First-principles data

At the GGA-PBE level, Hf9MoCr3Mn [P63/mmc] shows an a of 8.577 Å and a c of 8.186 Å.
According to GGA-PBE, WN [I4/mmm] (-1.2% biaxial strain in the (001) plane) has an a of 2.800 Å, a c of 12.46 Å, a D$_{calc}$ of 13.46 g/cm3, a nearest-neighbor distance averaged over all atoms of 2.075 Å, a min. W–1NN distance of 2.075 Å and a maximum distance from W to its first-shell neighbors of 2.075 Å. In the lab, unstrained WN (hexagonal, P-6m2) shows a density of 15940 kg/m³.
According to GGA-PBEsol, ordered In$_{0.5}$Ga$_{0.5}$P$_{0.25}$Sb$_{0.75}$ [No. 38] has an a of 4.356 Å, a unit cell dimension b of 8.667 Å, a c of 12.36 Å, a D$_{calc}$ of 5.447 g/cm3, a nearest-neighbor distance averaged over all atoms of 2.583 Å and a min. In–1NN distance of 2.635 Å.
According to PBE+D3(BJ), ordered MoSSe$_{0.5}$Te$_{0.5}$ [No. 156] has an a of 3.264 Å, a c of 12.57 Å, a D$_{calc}$ of 6.621 g/cm3, a nearest-neighbor distance averaged over all atoms of 2.480 Å, a min. Mo–1NN distance of 2.404 Å and a maximum distance from Mo to its first-shell neighbors of 2.707 Å.
At the GGA-PBE level, InSc$_2$N$_3$ [No. 71] (at 6 GPa) shows an a of 3.221 Å, a unit cell dimension b of 4.542 Å, a c of 9.587 Å, a D$_{calc}$ of 5.843 g/cm3, a nearest-neighbor distance averaged over all atoms of 2.227 Å and a mean bond length between the In site and its 6 nearest neighbours of 2.312 Å.
According to LDA, GeS [No. 160] (+0.75% biaxial strain in the (0001) plane) has an a of 3.765 Å, a c of 9.287 Å, a D$_{calc}$ of 4.575 g/cm3, a nearest-neighbor distance averaged over all atoms of 2.558 Å, a min. S–1NN distance of 2.558 Å and a maximum distance from S to its first-shell neighbors of 2.788 Å. Experimentally, unstrained GeS (amorphous) has a density of 3.31 g/cm³.
According to PBE+D3(BJ), W$_3$VS$_8$ [No. 25] (-0.8% uniaxial strain along [100]) has an a of 3.127 Å, a unit cell dimension b of 11.93 Å, a c of 5.473 Å, a D$_{calc}$ of 6.987 g/cm3, a nearest-neighbor distance averaged over all atoms of 2.378 Å and a min. V–1NN distance of 2.337 Å.
At the GGA-PBEsol level, PdAg$_2$ZnAl$_4$ [No. 38] (+0.8% biaxial strain in the (010) plane) shows an a of 8.273 Å, a unit cell dimension b of 2.930 Å, a c of 10.40 Å, a D$_{calc}$ of 6.526 g/cm3, a nearest-neighbor distance averaged over all atoms of 2.644 Å and a min. Ag–1NN distance of 2.788 Å.